We ran HSE06 on a B dopant on a C site adjacent to an interstitial O atom in 4H-SiC (energetically preferred configuration in each charge state) (remark: not checked against measurements) and found that its change in defect formation energy at -1.5% volumetric strain under hydrostatic deformation, charge state -1, Fermi level at the VBM is 312 meV, its change in defect formation energy at +1.5% volumetric strain under hydrostatic deformation, charge state -1, Fermi level at the VBM is -307 meV, its formation enthalpy change of the defect in charge state -1 with -2% equibiaxial strain in the (001) plane, Fermi energy at the valence-band edge is 857 meV, its formation enthalpy change of the defect in charge state -1 with +2% equibiaxial strain in the (001) plane, Fermi energy at the valence-band edge is -1007 meV, its strain-induced shift in formation energy for the lowest-energy defect orientation, uniaxial stress along [100], -1% strain, q = -1, E<sub>F</sub> = E<sub>VBM</sub> is -1 meV and its strain-induced shift in formation energy for the lowest-energy defect orientation, uniaxial stress along [100], +1% strain, q = -1, E<sub>F</sub> = E<sub>VBM</sub> is -278 meV.
When Co at a substitutional site in diamond-cubic Ge (Fd-3m, no. 227) (energetically preferred configuration in each charge state) is calculated with HSE06, the change in defect formation energy at -1.5% volumetric strain under hydrostatic deformation, charge state -2, Fermi level at the VBM is 6 meV, the change in defect formation energy at +1.5% volumetric strain under hydrostatic deformation, charge state -2, Fermi level at the VBM is -10 meV, the ΔE<sub>f</sub> at -2% biaxial strain in the (001) plane, lowest-energy defect orientation, q = -2, E<sub>F</sub> = E<sub>VBM</sub> is -211 meV, the ΔE<sub>f</sub> at +2% biaxial strain in the (001) plane, lowest-energy defect orientation, q = -2, E<sub>F</sub> = E<sub>VBM</sub> is -388 meV, the strain-induced shift in formation energy for the lowest-energy defect orientation, uniaxial stress along [110], -1% strain, q = -2, E<sub>F</sub> = E<sub>VBM</sub> is -136 meV and the strain-induced shift in formation energy for the lowest-energy defect orientation, uniaxial stress along [110], +1% strain, q = -2, E<sub>F</sub> = E<sub>VBM</sub> is -93 meV.
We ran HSE06 on an oxygen divacancy in monoclinic HfO<sub>2</sub> (P2<sub>1</sub>/c, no. 14) (energetically preferred configuration in each charge state) (remark: the pair may not be bound; the supercell may bias an open shell's anisotropy; not checked against measurements) and found that its change in defect formation energy at -1.5% volumetric strain under hydrostatic deformation, charge state +3, Fermi level at the VBM is -17 meV, its change in defect formation energy at +1.5% volumetric strain under hydrostatic deformation, charge state +3, Fermi level at the VBM is -34 meV, its formation enthalpy change of the defect in charge state +3 with -2% equibiaxial strain in the (001) plane, Fermi energy at the valence-band edge is -304 meV, its formation enthalpy change of the defect in charge state +3 with +2% equibiaxial strain in the (001) plane, Fermi energy at the valence-band edge is -4 meV, its change in defect formation energy at -1% strain under uniaxial stress along [100], charge state +3, Fermi level at the VBM is -94 meV and its change in defect formation energy at +1% strain under uniaxial stress along [100], charge state +3, Fermi level at the VBM is 77 meV.
When Si on La's site next to interstitial H in hexagonal La2O3 (P-3m1) (in its lowest form at each charge) is calculated with HSE06 (remark: not checked against measurements), the ΔE^f (q = 0, hydrostatic, ΔV/V<sub>0</sub> = -1.5%) is -8 meV, the ΔE^f (q = 0, hydrostatic, ΔV/V<sub>0</sub> = +1.5%) is -17 meV, the formation energy at -2% (001) biaxial strain relative to the unstrained crystal, q = 0 is -449 meV, the formation energy at +2% (001) biaxial strain relative to the unstrained crystal, q = 0 is 241 meV, the ΔE<sub>form</sub> (-1% strain, uniaxial stress ∥ [100], q = 0, most stable orientation) is -49 meV and the ΔE<sub>form</sub> (+1% strain, uniaxial stress ∥ [100], q = 0, most stable orientation) is -2 meV.
When Al on Hf's site next to a vacancy of O in HfZrO4 (Pc) (an ordered alloy, in its lowest form at each charge) is calculated with HSE06 (remark: not checked against measurements), the change in defect formation energy at -1.5% volumetric strain under hydrostatic deformation, charge state +1, Fermi level at the VBM is -17 meV, the change in defect formation energy at +1.5% volumetric strain under hydrostatic deformation, charge state +1, Fermi level at the VBM is -16 meV, the formation enthalpy change of the defect in charge state +1 with -2% equibiaxial strain in the (001) plane, Fermi energy at the valence-band edge is -158 meV, the formation enthalpy change of the defect in charge state +1 with +2% equibiaxial strain in the (001) plane, Fermi energy at the valence-band edge is -82 meV, the change in defect formation energy at -1% strain under uniaxial stress along [100], charge state +1, Fermi level at the VBM is 8 meV and the change in defect formation energy at +1% strain under uniaxial stress along [100], charge state +1, Fermi level at the VBM is -34 meV.
We ran HSE06 on an interstitial N atom in monoclinic Ga<sub>2</sub>O<sub>3</sub> (energetically preferred configuration in each charge state) (remark: the supercell may bias an open shell's anisotropy; not checked against measurements) and found that its ΔE^f (q = 0, hydrostatic, ΔV/V<sub>0</sub> = -1.5%) is 182 meV, its ΔE^f (q = 0, hydrostatic, ΔV/V<sub>0</sub> = +1.5%) is -177 meV, its formation energy at -2% (001) biaxial strain relative to the unstrained crystal, q = 0 is 332 meV, its formation energy at +2% (001) biaxial strain relative to the unstrained crystal, q = 0 is -308 meV, its change in defect formation energy at -1% strain under uniaxial stress along [100], charge state 0 is 11 meV and its change in defect formation energy at +1% strain under uniaxial stress along [100], charge state 0 is -12 meV.
We ran HSE06 on a S vacancy in sphalerite (ZnS) (energetically preferred configuration in each charge state) (remark: not checked against measurements) and found that its change in defect formation energy at -1.5% volumetric strain under hydrostatic deformation, charge state +2, Fermi level at the VBM is 152 meV, its change in defect formation energy at +1.5% volumetric strain under hydrostatic deformation, charge state +2, Fermi level at the VBM is -153 meV, its ΔE<sub>f</sub> at -2% biaxial strain in the (001) plane, lowest-energy defect orientation, q = +2, E<sub>F</sub> = E<sub>VBM</sub> is 258 meV, its ΔE<sub>f</sub> at +2% biaxial strain in the (001) plane, lowest-energy defect orientation, q = +2, E<sub>F</sub> = E<sub>VBM</sub> is 1 meV, its strain-induced shift in formation energy for the lowest-energy defect orientation, uniaxial stress along [110], -1% strain, q = +2, E<sub>F</sub> = E<sub>VBM</sub> is 124 meV and its strain-induced shift in formation energy for the lowest-energy defect orientation, uniaxial stress along [110], +1% strain, q = +2, E<sub>F</sub> = E<sub>VBM</sub> is 6 meV.
We ran HSE06 on a Mg dopant on a Ga site adjacent to an interstitial F atom in hexagonal GaN (energetically preferred configuration in each charge state) (remark: not checked against measurements) and found that its ΔE^f (q = 0, hydrostatic, ΔV/V<sub>0</sub> = -1.5%) is 235 meV, its ΔE^f (q = 0, hydrostatic, ΔV/V<sub>0</sub> = +1.5%) is -231 meV, its formation energy at -2% (001) biaxial strain relative to the unstrained crystal, q = 0 is 287 meV, its formation energy at +2% (001) biaxial strain relative to the unstrained crystal, q = 0 is -311 meV, its ΔE<sub>form</sub> (-1% strain, uniaxial stress ∥ [100], q = 0, most stable orientation) is 38 meV and its ΔE<sub>form</sub> (+1% strain, uniaxial stress ∥ [100], q = 0, most stable orientation) is -60 meV.
When a Hg dopant on a Si site in zinc-blende SiGe (F-43m, no. 216) (chemically ordered alloy, most stable configuration at every charge state) is calculated with HSE06 (remark: not checked against measurements), the change in defect formation energy at -1.5% volumetric strain under hydrostatic deformation, charge state -2, Fermi level at the VBM is 93 meV, the change in defect formation energy at +1.5% volumetric strain under hydrostatic deformation, charge state -2, Fermi level at the VBM is -93 meV, the ΔE<sub>f</sub> at -2% biaxial strain in the (001) plane, lowest-energy defect orientation, q = -2, E<sub>F</sub> = E<sub>VBM</sub> is -49 meV, the ΔE<sub>f</sub> at +2% biaxial strain in the (001) plane, lowest-energy defect orientation, q = -2, E<sub>F</sub> = E<sub>VBM</sub> is -518 meV, the strain-induced shift in formation energy for the lowest-energy defect orientation, uniaxial stress along [110], -1% strain, q = -2, E<sub>F</sub> = E<sub>VBM</sub> is -105 meV and the strain-induced shift in formation energy for the lowest-energy defect orientation, uniaxial stress along [110], +1% strain, q = -2, E<sub>F</sub> = E<sub>VBM</sub> is -123 meV.
When a Ga dopant on a Si site in B31 NiSi is calculated with PBEsol (remark: not checked against measurements), the formation energy relative to the unstrained crystal at -1.5% hydrostatic volume strain is 40 meV, the formation energy relative to the unstrained crystal at +1.5% hydrostatic volume strain is -39 meV, the ΔE<sub>f</sub> at -2% biaxial strain in the (001) plane is 12 meV, the ΔE<sub>f</sub> at +2% biaxial strain in the (001) plane is -46 meV, the formation energy relative to the unstrained crystal at -1% strain under [100] uniaxial stress is 13 meV and the formation energy relative to the unstrained crystal at +1% strain under [100] uniaxial stress is -15 meV.
When a S dopant on an O site in alpha-quartz SiO<sub>2</sub> (P3<sub>2</sub>21, no. 154) (energetically preferred configuration in each charge state) is calculated with HSE06 (remark: the supercell may bias an open shell's anisotropy; not checked against measurements), the change in defect formation energy at -1.5% volumetric strain under hydrostatic deformation, charge state +1, Fermi level at the VBM is 36 meV, the change in defect formation energy at +1.5% volumetric strain under hydrostatic deformation, charge state +1, Fermi level at the VBM is -28 meV, the formation enthalpy change of the defect in charge state +1 with -2% equibiaxial strain in the (001) plane, Fermi energy at the valence-band edge is 87 meV, the formation enthalpy change of the defect in charge state +1 with +2% equibiaxial strain in the (001) plane, Fermi energy at the valence-band edge is -46 meV, the strain-induced shift in formation energy for the lowest-energy defect orientation, uniaxial stress along [100], -1% strain, q = +1, E<sub>F</sub> = E<sub>VBM</sub> is 4 meV and the strain-induced shift in formation energy for the lowest-energy defect orientation, uniaxial stress along [100], +1% strain, q = +1, E<sub>F</sub> = E<sub>VBM</sub> is -30 meV.
When Ga at a substitutional site in fcc Al is calculated with PBEsol (remark: this method missed its lab check), the formation energy relative to the unstrained crystal at -1.5% hydrostatic volume strain is 6 meV, the formation energy relative to the unstrained crystal at +1.5% hydrostatic volume strain is -6 meV, the ΔE<sub>f</sub> at -2% biaxial strain in the (111) plane is 4 meV, the ΔE<sub>f</sub> at +2% biaxial strain in the (111) plane is -12 meV, the formation energy relative to the unstrained crystal at -1% strain under [100] uniaxial stress is 1 meV and the formation energy relative to the unstrained crystal at +1% strain under [100] uniaxial stress is -1 meV.
When Ru at a substitutional site in diamond cubic Si (Fd-3m, no. 227) (energetically preferred configuration in each charge state) is calculated with HSE06, the ΔE^f (q = 0, hydrostatic, ΔV/V<sub>0</sub> = -1.5%) is -28 meV, the ΔE^f (q = 0, hydrostatic, ΔV/V<sub>0</sub> = +1.5%) is 27 meV, the formation energy at -2% (001) biaxial strain relative to the unstrained crystal, q = 0 is -58 meV, the formation energy at +2% (001) biaxial strain relative to the unstrained crystal, q = 0 is 37 meV, the change in defect formation energy at -1% strain under uniaxial stress along [110], charge state 0 is -12 meV and the change in defect formation energy at +1% strain under uniaxial stress along [110], charge state 0 is 9 meV.
When O on N's site next to Zn on Al's site in wurtzite AlN (P63mc) (in its lowest form at each charge) is calculated with HSE06 (remark: not checked against measurements), the ΔE^f (q = 0, hydrostatic, ΔV/V<sub>0</sub> = -1.5%) is 55 meV, the ΔE^f (q = 0, hydrostatic, ΔV/V<sub>0</sub> = +1.5%) is -56 meV, the formation energy at -2% (001) biaxial strain relative to the unstrained crystal, q = 0 is 90 meV, the formation energy at +2% (001) biaxial strain relative to the unstrained crystal, q = 0 is -124 meV, the ΔE<sub>form</sub> (-1% strain, uniaxial stress ∥ [100], q = 0, most stable orientation) is 11 meV and the ΔE<sub>form</sub> (+1% strain, uniaxial stress ∥ [100], q = 0, most stable orientation) is -24 meV.
We ran HSE06 on a Sc vacancy adjacent to an interstitial H atom in cubic Sc<sub>2</sub>O<sub>3</sub> (energetically preferred configuration in each charge state) (remark: not checked against measurements) and found that its change in defect formation energy at -1.5% volumetric strain under hydrostatic deformation, charge state -2, Fermi level at the VBM is 86 meV, its change in defect formation energy at +1.5% volumetric strain under hydrostatic deformation, charge state -2, Fermi level at the VBM is -101 meV, its ΔE<sub>f</sub> at -2% biaxial strain in the (001) plane, lowest-energy defect orientation, q = -2, E<sub>F</sub> = E<sub>VBM</sub> is -119 meV, its ΔE<sub>f</sub> at +2% biaxial strain in the (001) plane, lowest-energy defect orientation, q = -2, E<sub>F</sub> = E<sub>VBM</sub> is -441 meV, its strain-induced shift in formation energy for the lowest-energy defect orientation, uniaxial stress along [110], -1% strain, q = -2, E<sub>F</sub> = E<sub>VBM</sub> is -52 meV and its strain-induced shift in formation energy for the lowest-energy defect orientation, uniaxial stress along [110], +1% strain, q = -2, E<sub>F</sub> = E<sub>VBM</sub> is -85 meV.
When a vacancy of In in zinc-blende InP (F-43m) (in its lowest form at each charge) is calculated with HSE06, the change in defect formation energy at -1.5% volumetric strain under hydrostatic deformation, charge state -2, Fermi level at the VBM is -116 meV, the change in defect formation energy at +1.5% volumetric strain under hydrostatic deformation, charge state -2, Fermi level at the VBM is 86 meV, the ΔE<sub>f</sub> at -2% biaxial strain in the (001) plane, lowest-energy defect orientation, q = -2, E<sub>F</sub> = E<sub>VBM</sub> is -333 meV, the ΔE<sub>f</sub> at +2% biaxial strain in the (001) plane, lowest-energy defect orientation, q = -2, E<sub>F</sub> = E<sub>VBM</sub> is -178 meV, the strain-induced shift in formation energy for the lowest-energy defect orientation, uniaxial stress along [110], -1% strain, q = -2, E<sub>F</sub> = E<sub>VBM</sub> is -154 meV and the strain-induced shift in formation energy for the lowest-energy defect orientation, uniaxial stress along [110], +1% strain, q = -2, E<sub>F</sub> = E<sub>VBM</sub> is -50 meV.
When Sb on In's site in bixbyite In2O3 (Ia-3) (in its lowest form at each charge) is calculated with HSE06 (remark: not checked against measurements), the change in defect formation energy at -1.5% volumetric strain under hydrostatic deformation, charge state +2, Fermi level at the VBM is -18 meV, the change in defect formation energy at +1.5% volumetric strain under hydrostatic deformation, charge state +2, Fermi level at the VBM is 15 meV, the ΔE<sub>f</sub> at -2% biaxial strain in the (001) plane, lowest-energy defect orientation, q = +2, E<sub>F</sub> = E<sub>VBM</sub> is 49 meV, the ΔE<sub>f</sub> at +2% biaxial strain in the (001) plane, lowest-energy defect orientation, q = +2, E<sub>F</sub> = E<sub>VBM</sub> is 82 meV, the strain-induced shift in formation energy for the lowest-energy defect orientation, uniaxial stress along [110], -1% strain, q = +2, E<sub>F</sub> = E<sub>VBM</sub> is -15 meV and the strain-induced shift in formation energy for the lowest-energy defect orientation, uniaxial stress along [110], +1% strain, q = +2, E<sub>F</sub> = E<sub>VBM</sub> is -13 meV.
We ran HSE06 on a Ta dopant on a Si site in beta-Si<sub>3</sub>N<sub>4</sub> (energetically preferred configuration in each charge state) (remark: not checked against measurements) and found that its change in defect formation energy at -1.5% volumetric strain under hydrostatic deformation, charge state +1, Fermi level at the VBM is 223 meV, its change in defect formation energy at +1.5% volumetric strain under hydrostatic deformation, charge state +1, Fermi level at the VBM is -218 meV, its formation enthalpy change of the defect in charge state +1 with -2% equibiaxial strain in the (001) plane, Fermi energy at the valence-band edge is 348 meV, its formation enthalpy change of the defect in charge state +1 with +2% equibiaxial strain in the (001) plane, Fermi energy at the valence-band edge is -399 meV, its strain-induced shift in formation energy for the lowest-energy defect orientation, uniaxial stress along [100], -1% strain, q = +1, E<sub>F</sub> = E<sub>VBM</sub> is 20 meV and its strain-induced shift in formation energy for the lowest-energy defect orientation, uniaxial stress along [100], +1% strain, q = +1, E<sub>F</sub> = E<sub>VBM</sub> is -98 meV.
We ran HSE06 on a Fe dopant on a Mg site in MgO (Fm-3m, no. 225) (energetically preferred configuration in each charge state) (remark: the supercell may bias an open shell's anisotropy; not checked against measurements) and found that its change in defect formation energy at -1.5% volumetric strain under hydrostatic deformation, charge state -1, Fermi level at the VBM is 78 meV, its change in defect formation energy at +1.5% volumetric strain under hydrostatic deformation, charge state -1, Fermi level at the VBM is -77 meV, its ΔE<sub>f</sub> at -2% biaxial strain in the (001) plane, lowest-energy defect orientation, q = -1, E<sub>F</sub> = E<sub>VBM</sub> is 80 meV, its ΔE<sub>f</sub> at +2% biaxial strain in the (001) plane, lowest-energy defect orientation, q = -1, E<sub>F</sub> = E<sub>VBM</sub> is -179 meV, its strain-induced shift in formation energy for the lowest-energy defect orientation, uniaxial stress along [110], -1% strain, q = -1, E<sub>F</sub> = E<sub>VBM</sub> is -2 meV and its strain-induced shift in formation energy for the lowest-energy defect orientation, uniaxial stress along [110], +1% strain, q = -1, E<sub>F</sub> = E<sub>VBM</sub> is -80 meV.
We ran PBEsol on a Re dopant on a Ta site in WC-type TaN (remark: not checked against measurements) and found that its formation energy relative to the unstrained crystal at -1.5% hydrostatic volume strain is -77 meV, its formation energy relative to the unstrained crystal at +1.5% hydrostatic volume strain is 74 meV, its ΔE<sub>f</sub> at -2% biaxial strain in the (001) plane is -131 meV, its ΔE<sub>f</sub> at +2% biaxial strain in the (001) plane is 100 meV, its formation energy relative to the unstrained crystal at -1% strain under [100] uniaxial stress is -13 meV and its formation energy relative to the unstrained crystal at +1% strain under [100] uniaxial stress is 28 meV.
When vanadium (V, which isn't a vacancy) on Ga's site in InGaZnO4 (P2/m) (with its cations ordered, in its lowest form at each charge) is calculated with HSE06 (remark: not checked against measurements), the change in defect formation energy at -1.5% volumetric strain under hydrostatic deformation, charge state +2, Fermi level at the VBM is 96 meV, the change in defect formation energy at +1.5% volumetric strain under hydrostatic deformation, charge state +2, Fermi level at the VBM is -98 meV, the formation enthalpy change of the defect in charge state +2 with -2% equibiaxial strain in the (001) plane, Fermi energy at the valence-band edge is -224 meV, the formation enthalpy change of the defect in charge state +2 with +2% equibiaxial strain in the (001) plane, Fermi energy at the valence-band edge is 205 meV, the change in defect formation energy at -1% strain under uniaxial stress along [100], charge state +2, Fermi level at the VBM is -16 meV and the change in defect formation energy at +1% strain under uniaxial stress along [100], charge state +2, Fermi level at the VBM is 12 meV.
We ran PBEsol on Pd at a substitutional site in fcc Cu (remark: this method missed its lab check) and found that its formation energy relative to the unstrained crystal at -1.5% hydrostatic volume strain is 62 meV, its formation energy relative to the unstrained crystal at +1.5% hydrostatic volume strain is -58 meV, its ΔE<sub>f</sub> at -2% biaxial strain in the (111) plane is 123 meV, its ΔE<sub>f</sub> at +2% biaxial strain in the (111) plane is -82 meV, its formation energy relative to the unstrained crystal at -1% strain under [100] uniaxial stress is 8 meV and its formation energy relative to the unstrained crystal at +1% strain under [100] uniaxial stress is -5 meV.
We ran PBEsol on Ta on Rh's site in Rh (Fm-3m) (remark: this method missed its lab check) and found that its formation energy relative to the unstrained crystal at -1.5% hydrostatic volume strain is 100 meV, its formation energy relative to the unstrained crystal at +1.5% hydrostatic volume strain is -96 meV, its ΔE<sub>f</sub> at -2% biaxial strain in the (111) plane is 206 meV, its ΔE<sub>f</sub> at +2% biaxial strain in the (111) plane is -180 meV, its formation energy relative to the unstrained crystal at -1% strain under [100] uniaxial stress is 25 meV and its formation energy relative to the unstrained crystal at +1% strain under [100] uniaxial stress is -26 meV.
We ran HSE06 on an In dopant on a Sn site adjacent to an interstitial H atom in cassiterite (SnO<sub>2</sub>) (energetically preferred configuration in each charge state) (remark: the supercell may bias an open shell's anisotropy; not checked against measurements) and found that its change in defect formation energy at -1.5% volumetric strain under hydrostatic deformation, charge state +1, Fermi level at the VBM is 141 meV, its change in defect formation energy at +1.5% volumetric strain under hydrostatic deformation, charge state +1, Fermi level at the VBM is -140 meV, its formation enthalpy change of the defect in charge state +1 with -2% equibiaxial strain in the (001) plane, Fermi energy at the valence-band edge is 223 meV, its formation enthalpy change of the defect in charge state +1 with +2% equibiaxial strain in the (001) plane, Fermi energy at the valence-band edge is -231 meV, its strain-induced shift in formation energy for the lowest-energy defect orientation, uniaxial stress along [100], -1% strain, q = +1, E<sub>F</sub> = E<sub>VBM</sub> is -6 meV and its strain-induced shift in formation energy for the lowest-energy defect orientation, uniaxial stress along [100], +1% strain, q = +1, E<sub>F</sub> = E<sub>VBM</sub> is -52 meV.